Simulation summary

Q: What does DFT-r2SCAN give for an O atom (bonded to 2 In and 2 Zn; 3.45 Å from the defect) at interstitial H (charge -1; as H on metal; nearest metals Ga at 1.6 Å, Zn at 2.5 Å, Zn at 2.8 Å, Ga at 3.1 Å and Ga at 3.2 Å) in a-InGaZnO4 obtained at a quenching rate of 270 K ps⁻¹ (remark: such values missed their lab check; a learned potential made the glass; usually not the lowest form at this charge)?
A: The quadrupole coupling C_Q of ¹⁷O is 2.17 MHz and the field-gradient asymmetry η is 0.76.